Calculated properties

thermal ALD of Ir on Ir(111) from IrCl(CO)3, then chd, doses: 10 Pa for 2 s then 100 Pa for 10 s, with 5 s purges, chd: 1,3-cyclohexadiene by a mean-field microkinetic model on rev-vdW-DF2 (worse than guessing on published processes) (remark: this model missed its lab check; the model has no sink for the precursor's carbon, so any that stays limits growth; the film may be impure; near this end, may be a numerical spike) -> minimum ALD-window substrate temperature (50–400 °C scanned) 100 °C
thermal ALD of Ru on Ru(0001) from Ru(PhEt)(chd), then O3, doses: 10 Pa for 2 s then 100 Pa for 10 s, with 5 s purges, PhEt: ethylbenzene, chd: 1,3-cyclohexadiene by a mean-field microkinetic model on optB88-vdW//rev-vdW-DF2 (worse than guessing on published processes) (remark: this model missed its lab check; the model has no sink for the precursor's carbon, so any that stays limits growth) -> minimum ALD-window substrate temperature (50–400 °C scanned) 350 °C
thermal ALD cycle Rh(acac)(CO)2 / purge / O3 / purge for Rh on Rh(211), doses: 10 Pa for 2 s then 100 Pa for 10 s, with 5 s purges, acac: acetylacetonate by a mean-field microkinetic model on RPBE//rev-vdW-DF2 (worse than guessing on published processes) (remark: this model missed its lab check; every site acts as a step edge in the model; the precursor already loosens a ligand as it lands; the model has no sink for the precursor's carbon, so any that stays limits growth; saturation is unsure, as dense layers rebuild the surface) -> minimum ALD-window substrate temperature (50–400 °C scanned) 75 °C
thermal ALD of molybdenum films on Mo(321) from Mo(C6H6)2, with HCOOH as the second reactant, doses: 10 Pa for 2 s then 100 Pa for 10 s, with 5 s purges by a mean-field microkinetic model on optB88-vdW//rev-vdW-DF2 (worse than guessing on published processes) (remark: this model missed its lab check; every site acts as a step edge in the model; the precursor already loosens a ligand as it lands; the model has no sink for the precursor's carbon, so any that stays limits growth; saturation is unsure, as dense layers rebuild the surface; near this end, deposition starts late, within 200 more cycles) -> minimum ALD-window substrate temperature (50–400 °C scanned) 375 °C
thermal ALD of IrSi on Si-terminated IrSi(011) (axes b < a < c) from Ir(C2H4)2Cp, then SiH2Cl2, doses: 10 Pa for 2 s then 100 Pa for 10 s, with 5 s purges by a mean-field microkinetic model on optB88-vdW//rev-vdW-DF2 (worse than guessing on published processes) (remark: this model missed its lab check; growth from the precursor alone may be false; the model has no sink for the precursor's carbon, so any that stays limits growth; some by-products' volatility is assumed; a dose's limit may be the assumed depth at some temperatures) -> minimum ALD-window substrate temperature (50–400 °C scanned) 400 °C